Q: What does DFT (r2SCAN) give for Br (interstitial) at the boundary between the GaP layer and the underlying Si(001) (0.84×10¹⁴ per cm²)?
A: The segregation energy from bulk Si is -0.08 eV and the interface segregation energy with respect to a bulk-like site in GaP is -0.71 eV.

Task: estimate the DFT (r2SCAN) result for MoSi₂(110)/Si(111) interface with interstitial Cl (1.95×10¹⁴ per cm²) (remark: another sort of site lies lower; a nearly equal site gives another shift; the contact is strongly strained; a lone dopant may differ; an idealized interface; this method failed its lab check).
Answer: interface segregation energy with respect to a bulk-like site in MoSi₂ -9.07 eV and solute partitioning energy from silicon into MoSi₂ 6.66 eV